Calculated properties

formula & system & theory & remark & change in adsorption energy from the clean surface (positive if weaker) [eV] \\
\hline
MoF₅ on B-precovered Mo(110) (23.2 B/nm²) & supercell area of 1.12 nm² & optB88-vdW//rev-vdW-DF2 & the same calculation in rev-vdW-DF2 missed its lab check on clean surfaces; a ligand has nearly left the adsorbed molecule; an adsorbed state may be short-lived; it may split as it lands & 1.93 \\
CH₃OH on Ru(0001) in the presence of preadsorbed EtCp (1.3 ligands/nm²) & supercell area of 1.59 nm² & rev-vdW-DF2 & this method missed its lab check on clean surfaces; the clean surface's cell may differ in width & 0.11 \\